Simulation summary

- MnNi3H2 (P4/mmm, no. 123): r2SCAN density 7.84 g/cm³, energy above competing phases 25 meV/atom, cohesive energy 3.75 eV/atom, states at Fermi level 0.28 per eV per atom
- K2SbCl6 (P-1, no. 2): HSEsol computed least direct gap 1.22 eV, computed band gap with spin-orbit coupling 1.08 eV, density 2.54 g/cm³, energy above competing phases 13 meV/atom